{"compound": "GaAl7N8", "space_group": "Cm", "system": "Fe on Al's site, an ordered alloy, on the 2a site with 4 N neighbours at a mean 1.90 Å", "method": "r²SCAN", "distance between Fe and its nearest neighbor N in the +2 charge state [Å]": 1.84, "Fe dopant offset from the lattice site at q = +2 [Å]": 0.02, "distance between Fe and its nearest neighbor N in the +1 charge state [Å]": 1.88, "Fe dopant offset from the lattice site at q = +1 [Å]": 0.01, "distance between Fe and its nearest neighbor N in the 0 charge state [Å]": 1.96, "Fe dopant offset from the lattice site at q = 0 [Å]": 0.00}
{"compound": "alpha-silicon nitride", "system": "Fe atom occupying a Si lattice site (FeSi), substitutional on Wyckoff letter c (multiplicity 6), nitrogen coordination number 4, mean neighbour distance 1.74 Å", "method": "r²SCAN", "remark": "this charge state isn't settled", "distance between Fe and its nearest neighbor N in the +1 charge state [Å]": 1.78, "Fe dopant offset from the lattice site at q = +1 [Å]": 0.09}
{"compound": "h-boron nitride", "system": "Fe interstitial (Feᵢ)", "method": "r²SCAN+rVV10", "distance between Fe and its nearest neighbor N in the +1 charge state [Å]": 2.28, "distance between Fe and its nearest neighbor B in the 0 charge state [Å]": 2.25}
{"compound": "YAl₃N₄", "space_group": "Cm", "system": "Fe atom occupying an Al lattice site (FeAl), atomically ordered alloy, substitution at the 2a Wyckoff site, 4 neighbouring N atoms, average site–N distance 1.96 Å", "method": "DD-RSH-CAM", "distance between Fe and its nearest neighbor N in the +2 charge state [Å]": 1.94, "Fe dopant offset from the lattice site at q = +2 [Å]": 0.16, "distance between Fe and its nearest neighbor N in the 0 charge state [Å]": 1.98, "Fe dopant offset from the lattice site at q = 0 [Å]": 0.02, "distance between Fe and its nearest neighbor N in the -1 charge state [Å]": 2.09, "Fe dopant offset from the lattice site at q = -1 [Å]": 0.03}
{"compound": "ordered In₀.₁₂₅Al₀.₈₇₅N", "space_group": "Cm", "system": "Fe atom occupying an In lattice site (FeIn), ordered phase of the alloy", "method": "DD-RSH-CAM", "distance between Fe and its nearest neighbor N in the +1 charge state [Å]": 1.91, "Fe dopant offset from the lattice site at q = +1 [Å]": 0.02, "distance between Fe and its nearest neighbor N in the 0 charge state [Å]": 1.95, "Fe dopant offset from the lattice site at q = 0 [Å]": 0.02, "distance between Fe and its nearest neighbor N in the -1 charge state [Å]": 2.04, "Fe dopant offset from the lattice site at q = -1 [Å]": 0.01}
{"compound": "Ta₃N₅ (tantalum(V) nitride)", "space_group": "Cmcm", "system": "Fe atom occupying a Ta lattice site (FeTa), substitutional on Wyckoff letter c (multiplicity 4), nitrogen coordination number 6, mean neighbour distance 2.08 Å", "method": "HSE", "remark": "this charge state isn't settled", "distance between Fe and its nearest neighbor N in the +4 charge state [Å]": 1.91, "Fe dopant offset from the lattice site at q = +4 [Å]": 0.48, "distance between Fe and its nearest neighbor N in the +3 charge state [Å]": 2.04, "Fe dopant offset from the lattice site at q = +3 [Å]": 0.28, "distance between Fe and its nearest neighbor N in the -2 charge state [Å]": 2.01, "Fe dopant offset from the lattice site at q = -2 [Å]": 0.08}